We ran HSE06 on K2TiMo3O12 (R-3m) and found that its computed smallest direct band-gap energy E$_{g}$,dir is 3.18 eV and its computed E$_{g}$^SOC is 3.11 eV.
We ran HSE06 on Bi$_{2}$OSe$_{2}$ (Ibam) and found that its computed smallest direct band-gap energy E$_{g}$,dir is 1.71 eV, its computed E$_{g}$^SOC is 1.15 eV and its computed direct band gap with SOC is 1.20 eV.
We ran HSE06 on C$_{18}$H$_{16}$FN (P$\bar{1}$) and found that its computed smallest direct band-gap energy E$_{g}$,dir is 4.08 eV and its computed E$_{g}$^SOC is 4.08 eV.
We ran HSE06 on K$_{3}$VO$_{2}$S$_{2}$ (P2$_{1}$/c) and found that its computed smallest direct band-gap energy E$_{g}$,dir is 3.42 eV and its computed E$_{g}$^SOC is 3.41 eV.
When K$_{3}$CeV$_{2}$O$_{8}$ (P$\bar{3}$m1) is calculated with HSE06, the computed smallest direct band-gap energy E$_{g}$,dir is 2.57 eV.
When BiMgO(AsO4) (P-1) is calculated with HSE06, the computed smallest direct band-gap energy E$_{g}$,dir is 5.00 eV, the computed E$_{g}$^SOC is 4.56 eV and the computed direct band gap with SOC is 4.69 eV.
When C$_{17}$H$_{12}$Cl$_{2}$N$_{2}$O$_{2}$Pb (P$\bar{1}$) is calculated with HSE06, the computed smallest direct band-gap energy E$_{g}$,dir is 3.57 eV, the computed E$_{g}$^SOC is 3.49 eV and the computed direct band gap with SOC is 3.53 eV.
We ran HSE06 on NaTi$_{5}$Se$_{8}$ (C2/m) and found that its computed smallest direct band-gap energy E$_{g}$,dir is 0.57 eV.